Calculated properties

Ca2SnS4 in Pbam, (100) surface, 7.0 Å film | HSE06 | calculated bandgap 2.00 eV; vs measured: bulk Ca2SnS4 (orthorhombic): band gap = 2.32 eV
W2CoPt4Cu in P4/mmm, neutral W-on-Cu antisite, 32-atom cell, from the pure elements | PET-OMat-S (machine-learned potential) | E_f -1.60 eV
(0 0 1) Zr2TaGe6 surface in C222, d_slab = 20.8 Å | PBEsol | work function 3.71 eV
FeB in Cmcm, Si substituting for Fe, 1 in 12 | PBEsol | lattice parameter a 2.871 angstrom | unit-cell parameter b 7.270 angstrom | unit cell dimension c 2.961 angstrom | average bond length at the dopant site (7 nearest neighbors) 2.228 angstrom | relative change in mean atomic volume -0.019 %
YHf2Rh3 in P4/mmm, (110) surface, 9.1 Å film | HISS | calculated bandgap 0.00 eV
ordered TiIn0.5Ga0.5 in P4/mmm, W_Ti, 1/16 substitution | PBEsol | substitution energy 1.44 eV
LaHf2Ir2 in I4/mmm | LDA (remark: doubtful: it includes the strain energy of another functional's geometry) | ΔEf -0.79 eV atom⁻¹
Ti5Ge3 in P63/mcm, vanadium substituting for titanium (8-fold site), 1/20 substitution | HSE06 | substitution energy 0.15 eV
ZrMo2SiC4 in P3m1 | r²SCAN+rVV10 | density of electronic states g(E) within roughly 0.2 eV on either side of the Fermi level 0.320 states/eV per atom
(0001) MgPt3Ga3 surface in R-3, d_slab = 11.5 Å | PBEsol | work function 3.84 eV
(1 1 0) Hf2MnRh surface in Fm-3m, d_slab = 9.0 Å | PBEsol | calculated bandgap 0.00 eV
(11-20) ordered In0.25Al0.75As0.5Sb0.5 surface in R3m, d_slab = 10.6 Å | optB86b-vdW | ionization energy 5.07 eV
BaSiF6 in R-3m, (11-20) surface, 10.8 Å film | HSE06 | calculated Eg^dir 9.173 eV
Pd5AuIn4 in P4/mmm, neutral Pd-on-Au antisite, 40-atom cell | r2SCAN | average nearest-neighbor outward relaxation at the defect site -0.013 angstrom | maximum host-atom displacement Δr_max 0.069 angstrom
SrGd2O4 in Fd-3m, neutral Gd vacancy, 28-atom cell, from the pure elements | SevenNet-l3i5 (machine-learned potential) | E_f 12.10 eV
Hf2S in P63/mmc, Mo substituting for Hf, 1 in 16 | WC (remark: doubtful: it includes the strain energy of another functional's geometry) | substitution energy 1.82 eV
ordered Hg0.75Zn0.25Se0.5Te0.5 in R3m, neutral v_Zn, periodic cell with 32 atoms | LDA | calculated energy gap between occupied and unoccupied states 0.000 eV
K2VFCl4 in P4/mmm, neutral Va_F, 32-atom cell, chemical potentials of the pure elements | vdW-DF-cx (remark: doubtful: it includes the strain energy of another functional's geometry) | E_f 5.42 eV
ordered MoTe1.25S0.75 in Cm | SG4 (remark: doubtful: it includes the strain energy of another functional's geometry) | ΔH_mix relative to MoS2 (R3m) and MoTe2 (R3m) 17.36 meV/atom
Ba2MnO4 in I4/mmm, Cs_Ba, 1/10 substitution | r2SCAN (remark: not the ground state) | substitution energy 4.94 eV
WC-type vanadium monocarbide | r2SCAN | lattice parameter a 2.838 angstrom | unit cell dimension c 2.664 angstrom | D_calc 5.625 g/cm3 | mean NN distance 2.112 angstrom | average distance between V and its 6 nearest neighbours 2.112 angstrom; vs measured: VC (NaCl type, Fm-3m): density = 5.65 g/cm³
Ba2TiNbO6 in Fm-3m, neutral Ba_i, 30-atom cell, chemical potentials of the pure elements | r2SCAN | E_f 10.93 eV
NaTl2CrCl6 in P-3m1 | HSE06 | largest atomic spin magnetic moment 2.879 Bohr magnetons
(1 0 0) VMoRu surface in P4/nmm, d_slab = 12.1 Å | HSE06 | work function 3.71 eV